HSE predicts that w-Al₀.₈₃Sc₀.₁₇N:Y with Y at 16.7% of cation sites (zero stress, single Al₃₂Sc₈Y₈N₄₈ SQS, monodomain state) (remark: not checked against measurements) has a stress-form piezoelectric constant (e33) of 2.27 C/m2, a stress-form piezoelectric constant (e31) of -0.72 C/m2, a stress-form piezoelectric constant (e15) of -0.33 C/m2 and an effective thin-film piezoelectric coefficient e31,f of -2.02 C/m2.

HSE predicts that w-AlN:Cr with Cr at 4.17% of cation sites (zero stress, single Al₄₆Cr₂N₄₈ SQS, monodomain state) (remark: not checked against measurements) has a stress-form piezoelectric constant (e33) of 1.66 C/m2, a stress-form piezoelectric constant (e31) of -0.61 C/m2, a stress-form piezoelectric constant (e15) of -0.27 C/m2 and an effective thin-film piezoelectric coefficient e31,f of -1.15 C/m2.

GGA-PBEsol predicts that Mg-Ta co-doped wurtzite AlN with 25% Mg and 12.5% Ta on the cation sites ((0001) film, +3% biaxial strain, one Al₃₀Mg₁₂Ta₆N₄₈ SQS, single-domain) (remark: not checked against measurements; functionals disagree widely) has a stress-form piezoelectric constant (e33) of 3.73 C/m2.

DFT-LDA predicts that w-Al₀.₆₇Sc₀.₃₃N:La with La at 8.33% of cation sites ((0001) film, +2% biaxial strain, one Al₂₈Sc₁₆La₄N₄₈ SQS, single-domain) (remark: not checked against measurements) has a stress-form piezoelectric constant (e33) of 3.25 C/m2, a stress-form piezoelectric constant (e31) of -0.73 C/m2, a stress-form piezoelectric constant (e15) of -0.32 C/m2 and an effective thin-film piezoelectric coefficient e31,f of -3.27 C/m2.